## SrNbSbO<sub>6</sub> (P312)
r2SCAN meta-GGA results
remark: doubtful: the cell and its end members may not have kept one structure
alloy formation enthalpy from the P-31m parent compounds SrSb<sub>2</sub>O<sub>6</sub> and SrNb<sub>2</sub>O<sub>6</sub>: 41.78 meV/atom